According to r²SCAN+rVV10 with HSE06 band edges, Hf(0001) on Li2O(111) (antifluorite structure) has an electron barrier of 4.03 eV. According to r²SCAN+rVV10 with HSE06 band edges, a P4_2/mnm V8N(110) contact on P6_3/mmc K3Sb(10-11) (remark: this method failed a lab check: a barrier's change between two metals on one substrate) has an electron barrier of -0.143 eV and a hole barrier of 1.01 eV. At the r²SCAN+rVV10 with HSE06 band edges level, a film of Ir(001) on ZnGa2O4(001) shows an electron barrier of 1.54 eV. At the r²SCAN+rVV10 with HSE06 band edges level, Pnma PdSi(011) on Fm-3m NaI(100) (remark: this method failed a lab check: a barrier's change between two metals on one substrate) shows an electron barrier of 2.10 eV and a hole barrier of 2.37 eV. At the r²SCAN+rVV10 with HSE06 band edges level, P63/mcm Ti5Si3(10-10) on Pm-3m BaSnO3(110) (remark: this method failed a lab check: a barrier's change between two metals on one substrate) shows an electron barrier of -0.786 eV and a hole barrier of 3.37 eV. At the r²SCAN+rVV10 with HSE06 band edges level, Im-3m W(100) on C2/c Ta2O5(111) (remark: this method failed a lab check: a barrier's change between two metals on one substrate) shows an electron barrier of 0.994 eV and a hole barrier of 3.69 eV. Measurements on W on Ta2O5 (amorphous) find a Schottky barrier for electrons of 0.88 eV (film, effective barrier, top interface, sputtered W on Ta2O5, I-V temperature dependence). At the r²SCAN+rVV10 with HSE06 band edges level, P42/mnm RuO2(100) on Fm-3m ThO2(110) (remark: this method failed a lab check: a barrier's change between two metals on one substrate) shows an electron barrier of 3.64 eV and a hole barrier of 2.39 eV. At the r²SCAN+rVV10 with HSE06 band edges level, Pnma Cr3C2(100) on Pnma SrHfO3(010) (remark: this method failed a lab check: a barrier's change between two metals on one substrate) shows an electron barrier of 2.01 eV and a hole barrier of 3.73 eV.